First-principles data

According to GGA-PBE, ordered CdSe$_{0.5}$S$_{0.25}$Te$_{0.25}$ [Pmm2] has an average bond length from Se to its 4 closest atoms of 2.693 Å.
At the DFT-LDA level, MgCd4ZnSe5S [Pm] shows an average bond length from Se to its 4 closest atoms of 2.563 Å and an average bond length from S to its 4 closest atoms of 2.481 Å.
At the GGA-PBEsol level, ordered ZnSe$_{0.25}$S$_{0.75}$ [Cm] shows an average bond length from Se to its 4 closest atoms of 2.412 Å and an average bond length from S to its 4 closest atoms of 2.332 Å.
According to r2SCAN meta-GGA, ordered Hg$_{0.25}$Zn$_{0.75}$Se [Cm] has an average bond length from Se to its 4 closest atoms of 2.513 Å.